We ran RPBE on cobalt diffusion along the (10-13)[1-210] symmetric tilt grain boundary in hexagonal close-packed ruthenium (remark: the same calculation in r2SCAN missed its lab check) and found that its total activation energy for diffusion along [1-210] is 2.91 eV, its total activation energy for diffusion along [30-3-2] is 4.41 eV, its minimum activation energy over directions, referenced to bulk diffusion is -1.68 eV and its activation energy in the easiest direction minus the bulk value, plus the segregation energy is -1.94 eV.
When a Cl atom (bonded to Mo, and to Ir of the surface; one of 2 alike) of intact adsorbed MoCl5 on (111) surface of iridium with 25% of its fcc hollows occupied by oxygen in a 2×2 superstructure (surface concentration Γ = 0.98 nm⁻²) is calculated with RPBE ΔSCF on r2SCAN+rVV10 geometries (remark: not checked against measurements; may be in another magnetic state; at best metastable, as a reacted form is lower; a bond of the surface opens), the Cl 2p3/2 BE shift (after adding the work function of the surface without adsorbates, reference: Cl attached to H in HCl vapor) is -4.18 eV.
When a Si-site vacancy close to the SiO2/Si0.75Ge0.25(001) interface with relaxed Si0.75Ge0.25 (3.8 Å from interface 1 on the Si0.75Ge0.25 side, at a site with 1 Ge and 3 Si nearest neighbours) is calculated with r2SCAN meta-GGA (remark: one site in one model; includes a wider rearrangement of the stack; the carrier is trapped on other atoms nearby; its rebonding leaves an atom further out short of a bond; the defect moves or rebonds away from this site; not converged with the cell's size; the same calculation in HSE06 missed its lab check), the Hubbard U of the defect level, U_eff, with q = -1 as the middle charge state is 0.00 eV.
We ran r2SCAN+rVV10 on polar orthorhombic ZrO2 (space group Pca2_1) with 6.25% of the cations replaced by Ca and 12.5% by Ta (0 GPa, one Zr26Ta4Ca2O64 quasirandom supercell, spatially uniform +P to −P switching, tetragonal pathway) (remark: this method missed its lab check; real films switch at far lower fields) and found that its intrinsic switching field from the maximum slope of the energy path, forward is 9.8 MV/cm and its homogeneous-switching coercive field from the path's steepest slope, backward is 10.1 MV/cm.